crystal	symmetry	case	method	result	measured
cubic CNb	-	-	r²SCAN	ρ$_{calc}$ 7.74 g/cm³; signed distance to the hull of all other phases (positive above) 5 meV/atom; energy of cohesion 7.66 eV atom⁻¹; D(E$_{F}$) 0.35 per eV per atom	density = 7.82 g/cm³ (face-centred cubic), cohesive energy = 8.25 eV per atom (NaCl type)
triclinic CoF$_{6}$In	P$\bar{1}$, no. 2	-	r²SCAN+U	ρ$_{calc}$ 4.57 g/cm³; signed distance to the hull of all other phases (positive above) 9 meV/atom	-
hexagonal AuSnU	P$\bar{6}$m2, no. 187	-	r²SCAN	ρ$_{calc}$ 12.61 g/cm³; signed distance to the hull of all other phases (positive above) -21 meV/atom; energy of cohesion 4.47 eV atom⁻¹; D(E$_{F}$) 0.49 per eV per atom	-
Na2CaSe2	Ima2	-	r²SCAN+rVV10	ρ$_{calc}$ 3.13 g/cm³; signed distance to the hull of all other phases (positive above) 123 meV/atom; energy of cohesion 3.54 eV atom⁻¹	-
tetragonal CrF$_{4}$Tl	P4/mmm, no. 123	-	r²SCAN	ρ$_{calc}$ 5.94 g/cm³; energy of cohesion 4.25 eV atom⁻¹	-
orthorhombic Cs$_{2}$CuF$_{4}$	Cmce, no. 64	-	PBE	ρ$_{calc}$ 4.55 g/cm³; signed distance to the hull of all other phases (positive above) -35 meV/atom; energy of cohesion 3.64 eV atom⁻¹	-
tetragonal AgTe$_{2}$Tm	I$\bar{4}$2d, no. 122	-	r²SCAN+rVV10	ρ$_{calc}$ 6.18 g/cm³; signed distance to the hull of all other phases (positive above) 228 meV/atom	AgTe2Tm (trigonal, CuScS2 type, P3m1): density = 7.93 g/cm³ (X-ray)
NaBa2LaTe4	I-42d	no spin	r²SCAN+rVV10	ρ$_{calc}$ 5.36 g/cm³; energy of cohesion 4.17 eV atom⁻¹	-
rhombohedral BaC$_{2}$CaO$_{6}$	R3m, no. 160	-	r²SCAN	ρ$_{calc}$ 3.71 g/cm³; signed distance to the hull of all other phases (positive above) 60 meV/atom; energy of cohesion 6.02 eV atom⁻¹	BaC2CaO6 (alstonite): density = 3.71 g/cm³
monoclinic CoO$_{6}$SbSr$_{2}$	C2/m, no. 12	treated as non-magnetic	r²SCAN+U	ρ$_{calc}$ 6.36 g/cm³	-
rhombohedral Au$_{3}$CsSb$_{2}$	R$\bar{3}$m, no. 166	-	r²SCAN	ρ$_{calc}$ 6.59 g/cm³; energy of cohesion 2.91 eV atom⁻¹	-
BaMnNH	P4/nmm	-	r²SCAN	ρ$_{calc}$ 5.51 g/cm³; signed distance to the hull of all other phases (positive above) 89 meV/atom; energy of cohesion 3.67 eV atom⁻¹	-
rhombohedral BCuS$_{2}$	R$\bar{3}$m, no. 166	-	r²SCANh	ρ$_{calc}$ 4.64 g/cm³; signed distance to the hull of all other phases (positive above) 749 meV/atom	-
Sr2InTaO6	P21/c	-	r²SCAN	ρ$_{calc}$ 7.01 g/cm³; signed distance to the hull of all other phases (positive above) -42 meV/atom; energy of cohesion 6.08 eV atom⁻¹	-
orthorhombic As$_{2}$K$_{2}$Pd	Cmcm, no. 63	-	r²SCAN	ρ$_{calc}$ 3.78 g/cm³; energy of cohesion 2.76 eV atom⁻¹; D(E$_{F}$) 0.39 per eV per atom	-
tetragonal AuCsF$_{3}$	I4/mmm, no. 139	-	r²SCAN	ρ$_{calc}$ 6.25 g/cm³; signed distance to the hull of all other phases (positive above) 40 meV/atom; energy of cohesion 3.26 eV atom⁻¹	-
L12 Tl$_{3}$Tm	-	-	PBE	ρ$_{calc}$ 12.06 g/cm³; signed distance to the hull of all other phases (positive above) -5 meV/atom; D(E$_{F}$) 0.53 per eV per atom	-
monoclinic CuF$_{4}$Mn	C2/m, no. 12	-	r²SCAN+U	ρ$_{calc}$ 4.38 g/cm³	-
cubic AuCl$_{6}$K$_{2}$Rh	Fm$\bar{3}$m, no. 225	-	r²SCAN+rVV10	ρ$_{calc}$ 4.04 g/cm³; signed distance to the hull of all other phases (positive above) 97 meV/atom; energy of cohesion 3.23 eV atom⁻¹	-
AuInTe2	Ibam	-	r²SCAN+rVV10	ρ$_{calc}$ 7.49 g/cm³; energy of cohesion 3.14 eV atom⁻¹	-
NaFeMoO5	C2/c	-	r²SCAN	ρ$_{calc}$ 4.03 g/cm³; signed distance to the hull of all other phases (positive above) 76 meV/atom; energy of cohesion 5.16 eV atom⁻¹	-
monoclinic Mo$_{6}$Te$_{9}$Tl$_{5}$	Pm, no. 6	-	r²SCAN	ρ$_{calc}$ 7.40 g/cm³; signed distance to the hull of all other phases (positive above) 61 meV/atom; energy of cohesion 3.52 eV atom⁻¹; D(E$_{F}$) 0.06 per eV per atom	-
double perovskite Ba$_{2}$LuO$_{6}$Sb	-	-	r²SCAN	ρ$_{calc}$ 7.57 g/cm³; energy of cohesion 5.75 eV atom⁻¹	-
Th3NiAs6	P21/m	-	r²SCAN	ρ$_{calc}$ 8.90 g/cm³; signed distance to the hull of all other phases (positive above) 54 meV/atom; energy of cohesion 5.09 eV atom⁻¹; D(E$_{F}$) 0.40 per eV per atom	-
tetragonal BaNa$_{2}$O$_{4}$	I$\bar{4}$2d, no. 122	-	r²SCAN	ρ$_{calc}$ 3.57 g/cm³; energy of cohesion 3.71 eV atom⁻¹	-
rhombohedral LiMoO$_{2}$	R$\bar{3}$m, no. 166	-	r²SCAN+U	ρ$_{calc}$ 5.53 g/cm³; signed distance to the hull of all other phases (positive above) -40 meV/atom	-
monoclinic Br$_{2}$Na$_{3}$Ni$_{5}$O$_{10}$	Cm, no. 8	-	r²SCAN+rVV10	ρ$_{calc}$ 4.09 g/cm³; signed distance to the hull of all other phases (positive above) 53 meV/atom; energy of cohesion 4.16 eV atom⁻¹	-
tetragonal As$_{5}$Ge$_{2}$K$_{3}$Mn$_{10}$	P4mm, no. 99	-	r²SCAN	ρ$_{calc}$ 4.60 g/cm³; signed distance to the hull of all other phases (positive above) 33 meV/atom; energy of cohesion 3.30 eV atom⁻¹; D(E$_{F}$) 0.27 per eV per atom	-
trigonal IrLiS$_{2}$	P3m1, no. 156	-	r²SCAN+rVV10	ρ$_{calc}$ 6.42 g/cm³; signed distance to the hull of all other phases (positive above) 88 meV/atom; energy of cohesion 4.64 eV atom⁻¹	-
tetragonal CoCs$_{4}$F$_{3}$O$_{2}$	P4/nmm, no. 129	-	r²SCAN	ρ$_{calc}$ 5.00 g/cm³; signed distance to the hull of all other phases (positive above) 61 meV/atom; energy of cohesion 3.81 eV atom⁻¹	-
rhombohedral Li$_{2}$O$_{6}$SbTa	R3, no. 146	-	r²SCAN	ρ$_{calc}$ 6.60 g/cm³; signed distance to the hull of all other phases (positive above) 9 meV/atom; energy of cohesion 5.46 eV atom⁻¹	-
α-FHoS	-	-	PBE	ρ$_{calc}$ 7.40 g/cm³; signed distance to the hull of all other phases (positive above) 8 meV/atom	density = 7.46 g/cm³ (tetragonal PbFCl type, X-ray density)